Formula; Space group; Theory; Volume [Å³/atom]
Gd₁₆NbO₄₀Si₇; P1; r²SCAN; 13.1
AlAsGe₂O₈; Cmmm; r²SCAN; 9.1